formula, space group, system, method, remark, result
beta-Si3N4, P6_3/m, "carbon on the nitrogen site neighboring a nitrogen vacancy, 3-fold Si-coordinated N site (mean distance 1.73 Å) and 3-fold Si-coordinated N site (mean distance 1.74 Å), total magnetic moment 1 μB for q = -1 and 0 μB for q = -2, metastable configuration for q = -2", DFT-r2SCAN, the pair isn't bound at some charges; such energies were too low in their lab check, vertical emission energy if radiative (electron capture at charge -1) 0.60 eV; vertical photoionization energy (electron release from charge -2) 2.73 eV; vertical emission energy if radiative (hole capture at charge -2) 2.26 eV; vertical photoionization energy (hole release from charge -1) 4.39 eV
a shorted capacitor of polar (Pca21) Hf0.5Zr0.5O2 (001) between W(110) electrodes, -, "8 cation planes thick, ordered alloy, bcc W strained to fit the film, abrupt single-domain model, polarization counted from cubic fluorite, with 1/6 O added for each outermost cation at its top interface, polarized toward the top interface", r²SCAN+rVV10, not checked against measurements, shift of the top interface's electron barrier from the stoichiometric interface's -0.05 eV
oxygen interstitial near the heterointerface of an amorphous HfO2 film on amorphous InGa3Zn2O8, -, "0.1 Å into the amorphous HfO2 from interface 2, bonded to 1 In + 2 O at charge +2, bonded to 2 Ga + 1 In + 1 Zn at charge -2, Fermi level at the VBM of amorphous InGa3Zn2O8, against O2 molecules", DFT-HSE06, one site in one model; its depth differs with its charge; not checked against measurements, formation energy (charge +2) -1.01 eV
Si dangling bond back-bonded to two O and one Ge near the SiO2/Ge(001) interface, -, "1.1 Å into the amorphous SiO2 from interface 2, total charge 0, reaction: Si• + HCl → Si-Cl + H", HISS + transition-state theory with a kT/h prefactor, one path at one site in one model; not checked against measurements, log10 of the zero-point-corrected forward rate per second (at 125 °C) 9.2; log10 of the zero-point-corrected forward rate per second (at 400 °C) 11.0